Formula, System, Theory, Remark, Segregation energy from its most stable site in bulk Mo (negative if bound) [eV]
oxygen interstitial at the 40.5° asymmetric Σ23 grain boundary (5 -14 3)/(-5 -13 6) in body-centered cubic molybdenum, "number 82 of 86 candidate sites, most stable first, ranked by a machine-learned force field, solute areal density 0.66 nm⁻²", GGA-PBEsol, not checked against measurements, -0.39